Calculated properties

MoO$_{2}$Cl$_{2}$* + Al* → MoO$_{2}$Cl* + AlCl* on Mo(321) predosed to 5.4 Al per nm², lateral cell area: 1.11 nm² / optB88-vdW//rev-vdW-DF2 (remark: the same calculation in rev-vdW-DF2 missed its lab check on clean surfaces' barriers) / TS energy shift, covered minus clean surface, gas-referenced: 1.15 eV
HCOOH* → HCOO* + H* on Ir(211) at an hfac precoverage of 1.6 nm⁻², 1.82 nm² cell, hfac: hexafluoroacetylacetonate / optB88-vdW//rev-vdW-DF2 (remark: the same calculation in rev-vdW-DF2 missed its lab check on clean surfaces' barriers; the clean surface's cell may differ in width) / TS energy shift, covered minus clean surface, gas-referenced: -0.17 eV
SiH$_{3}$N(CH$_{3}$)$_{2}$(ads) → SiH$_{2}$N(CH$_{3}$)$_{2}$(ads) + H(ads) on MoSi$_{2}$(112) (tetragonal, Si termination, I precoverage 5.6 nm⁻²), lateral cell area: 1.24 nm² / RPBE//rev-vdW-DF2 (remark: the surface itself rearranges; the layer rearranges into a higher form than its reference, and a lower one may exist; the search may have missed a lower arrangement of the layer; it binds differently on the clean surface) / TS energy shift, covered minus clean surface, gas-referenced: 2.06 eV
reaction CoCp(CO)2* → CoCp(CO)* + CO* on Si-terminated CoSi2(111) precovered with 8.1 Cl per nm², lateral cell area: 1.49 nm² / RPBE//rev-vdW-DF2 (remark: the surface itself rearranges; it binds differently on the clean surface) / TS energy shift, covered minus clean surface, gas-referenced: 0.77 eV